Computed values

Within rev-vdW-DF2 with HSE06 band edges, Cd on Nb's site in ferroelectric LiNbO3 [R3c] (with the pure elements as reservoirs) (remark: not checked against measurements) is found to have a formation energy with the Fermi level at midgap of 8.40 eV and a thermodynamically stable charge state at E_F = E_VBM + E_g/2 of -3 e. Within rev-vdW-DF2 with HSE06 band edges, yttrium-site cobalt in rhombohedral YOF (atoms exchanged with reservoirs of the pure elements) (remark: not checked against measurements) is found to have a formation energy with the Fermi level at midgap of 8.29 eV and a thermodynamically stable charge state at E_F = E_VBM + E_g/2 of -1 e. Within r2SCAN with HSE06 band edges, Pb on Mg's site in MgZn7Se8 [F-43m] (an ordered alloy, with the pure elements as reservoirs) (remark: not checked against measurements) is found to have a formation energy with the Fermi level at midgap of 3.15 eV and a thermodynamically stable charge state at E_F = E_VBM + E_g/2 of 0.00 e. Hydrogen in an interstitial position in orthorhombic Sb₂S₃ (atoms exchanged with reservoirs of the pure elements) was studied in HSE06 (remark: a lower state may be missing; not checked against measurements), where its formation energy with the Fermi level at midgap equals 0.15 eV, its thermodynamically stable charge state at E_F = E_VBM + E_g/2 equals 1 e, its formation energy in the +1 charge state with the Fermi level at the valence band maximum equals -0.77 eV and its formation energy in the -1 charge state with the Fermi level at the valence band maximum equals 1.86 eV. Within r2SCAN with HSE06 band edges, iron in an interstitial position in MgAl₂O₄ spinel [Fd3̄m] (atoms exchanged with reservoirs of the pure elements) (remark: a lower state may be missing; not checked against measurements) is found to have a formation energy with the Fermi level at midgap of 4.53 eV and a thermodynamically stable charge state at E_F = E_VBM + E_g/2 of 2 e. Within rev-vdW-DF2 with HSE06 band edges, platinum in an interstitial position in hexagonal CdSe (atoms exchanged with reservoirs of the pure elements) (remark: a lower state may be missing; not checked against measurements) is found to have a formation energy with the Fermi level at midgap of 1.79 eV and a thermodynamically stable charge state at E_F = E_VBM + E_g/2 of 0.00 e. Tellurium-site iridium in α-TeO₂ [P4₁2₁2] (atoms exchanged with reservoirs of the pure elements) was studied in r2SCAN with HSE06 band edges (remark: not checked against measurements), where its formation energy with the Fermi level at midgap equals 3.06 eV and its thermodynamically stable charge state at E_F = E_VBM + E_g/2 equals -1 e. Interstitial Ni in α-As2Te3 [C2/m] (with the pure elements as reservoirs) was studied in rev-vdW-DF2 with HSE06 band edges (remark: a lower state may be missing; not checked against measurements), where its formation energy with the Fermi level at midgap equals 0.13 eV and its thermodynamically stable charge state at E_F = E_VBM + E_g/2 equals 0.00 e. Within rev-vdW-DF2 with HSE06 band edges, Te on As's site in InAl3As4 [P-43m] (an ordered alloy, with the pure elements as reservoirs) (remark: not checked against measurements) is found to have a formation energy with the Fermi level at midgap of 0.54 eV and a thermodynamically stable charge state at E_F = E_VBM + E_g/2 of 1 e. Within r2SCAN with HSE06 band edges, indium-site sodium in ordered In₀.₂₅Al₀.₇₅P [P4̄3m] (ordered structure, atoms exchanged with the bulk elements) (remark: not checked against measurements) is found to have a formation energy with the Fermi level at midgap of 2.40 eV and a thermodynamically stable charge state at E_F = E_VBM + E_g/2 of -2 e. Dysprosium-site lead in dysprosium oxide Dy₂O₃ [Ia3̄] (Wyckoff site 8a, coordination number 6 with O ligands, mean distance 2.28 Å, each chemical potential equal to the energy per atom of the pure element) was studied in r2SCAN with HSE06 band edges (remark: the guest's 4f shell is frozen; not checked against measurements), where its formation energy with the Fermi level at midgap equals 7.16 eV and its thermodynamically stable charge state at E_F = E_VBM + E_g/2 equals -1 e. Arsenic-site beryllium in monoclinic As₂Se₃ (occupying the 4e lattice site, which has 3 selenium nearest neighbours at 2.42 Å on average, with atoms exchanged with the pure elemental phases) was studied in rev-vdW-DF2 with HSE06 band edges (remark: not checked against measurements), where its formation energy with the Fermi level at midgap equals -0.32 eV and its thermodynamically stable charge state at E_F = E_VBM + E_g/2 equals -1 e.